Calculated properties

DD-PBE0 on HSE06 geometries gives Ag_Ga in ZnGaInO4 (#10) (spin-1/2 centre with charge +1 and pseudo-Cs symmetry, Ga/Zn row-ordered structure) a spin population summed over all Ag atoms of 0.13 electrons, a spin population summed over all Ga atoms of -0.01 electrons, a spin population summed over all In atoms of 0.00 electrons, a spin population summed over all O atoms of 0.85 electrons and a spin population summed over all Zn atoms of 0.03 electrons.

transition-state theory on r2SCAN+rVV10 gives the reaction O-H* + Mo(C6H6)2 → O-Mo(C6H6)(C6H6·H)* at a full inhibitor layer of acetic acid (bound by AcOH + OH* → C2H3O2* + H2O; 3.4 per nm²), less one molecule per cell, on a-SiO2 with an OH site density of 4.1 sites/nm² (in-plane cell area 1.45 nm², pressure of the gas 10 Pa) (remark: not checked against measurements; an unconfirmed saddle; one patch of a glass that a learned potential made; the slab has a lower form; with estimated vibrations) a log10 of the prefactor of the reaction from the adsorbed state in s⁻¹ at 250 °C of 12.0 and a log10 of the first-order rate constant for reaction of the adsorbed species, in s⁻¹, at 250 °C of -3.7.

HSE06 on r2SCAN+rVV10 geometries predicts that a freestanding HfO2 membrane with (100) faces and 6 cation layers, derived from the monoclinic P21/c polymorph (under -3% biaxial strain, clean surfaces) (remark: this method missed its lab check; the k-mesh can miss a band edge) has an ionisation energy I from bulk Ev (mean of top and bottom faces) of 8.59 eV.

r2SCAN+rVV10 gives Si2Cl6 at the β-Si3N4(0001) surface with F and NH densities of 6.0 and 6.0 per nm² (molecular adsorption, coverage 0.67 nm⁻²) a smallest interatomic distance between non-bonded adsorbate Cl and surface H atoms of 2.70 Å, a maximum adsorption-induced Si–Si bond length change of 0.032 Å and a largest change in Si-Cl bond length on adsorption of 0.012 Å.

rev-vdW-DF2 on r2SCAN+rVV10 geometries gives one K atom on a free-standing h-BN monolayer with a four-atom vacancy (one B atom plus its three nearest neighbors removed) (remark: not checked against measurements) a through-sheet diffusion barrier from where the atom lands of 2.65 eV.

HSE06 gives an Al atom (bonded to 5 O at 1.82 to 2.06 Å; 2.3 Å from the defect's centre; 5.5 Å into the amorphous Al2O3 from the interface) at an O vacancy (charge +2; 4.2 Å into the amorphous Al2O3 from the interface) in a stack of a-Al2O3 on a-In3GaZn2O8 (remark: one small model of the interface; includes a wider rearrangement of the stack) a ground-state intrinsic atomic orbital (IAO) charge on the aluminum atom of 1.34 e.

r2SCAN+rVV10 predicts that the reaction Ru(C6H6)(chd) → C12H13Ru* + H* (by C-H scission; Ru(C6H6)(chd) = (benzene)(1,3-cyclohexadiene)ruthenium) on bare Mo(110) (1.12 nm² cell) (remark: not checked against measurements) has a reaction energy from the separated reactants to the adsorbed products, with the surface annealed of -5.28 eV.

r2SCAN+rVV10 gives an F atom (bonded to Si of the surface; one of 2 alike) of reacted ClF3 (split into ClF (with no bond to the surface) and 2 × F (on Si)) on Si(111):H with a single H on every topmost Si atom (surface concentration Γ = 0.87 nm⁻²) (remark: other products may be lower) a F(adsorbate)-Si(surface) bond distance of 1.61 Å and a height h above the top non-H atom of the adsorbate-free slab of 1.6 Å.

rev-vdW-DF2 gives the CoSi(110) surface (#198) (outer planes as cut: Co/CoSi/Si/Si at depths of 0.0/0.7/1.2/1.6 Å) (remark: not checked against measurements) a surface formation energy of 2.8 J m⁻².

BEEF-vdW on rescaled rev-vdW-DF2 geometries predicts that interstitial boron just below the ruthenium (0001) surface (1.7 B/nm², most stable site at depth ≤ 2.15 Å) (remark: the same calculation in rev-vdW-DF2 missed its lab check on pure metals) has an absorption energy of B relative to BH3(g) − 3/2 H2(g) (negative = exothermic) of -0.31 eV and an energy difference ΔE with respect to B at the surface adsorption site of 0.56 eV.

rev-vdW-DF2 gives the reaction CH2CC(O)CHCCC* + O* → CHCC(O)CHCCC* + OH* on Ir(211) (remark: this method missed its lab check; a much lower path may exist) an activation barrier with respect to the separately adsorbed reactants of 2.17 eV.

HSE06 gives Mg_Al in α-Al2O3 (#167) (charge 0, spin 1/2, about C1 symmetry, nucleus: Al with 6 O at 1.85 to 1.95 Å, 1.94 Å from the atom with the most spin) (remark: the isotropic part lacks core polarization) a ²⁷Al isotropic hyperfine coupling constant of -14.8 MHz and a b(²⁷Al) = (A∥ − A_iso)/2 of 0.94 MHz.